First-principles data

LDA gives alpha-quartz SiO₂ (at a pressure of 8 GPa) a calculated band gap Eg of 6.15 eV. Measurements on SiO2 (quartz, P3121) at ambient pressure find a band gap of 9.0 eV (approximate).
B3PW91 predicts that rock-salt BaTe has a calculated min. direct gap of 3.142 eV.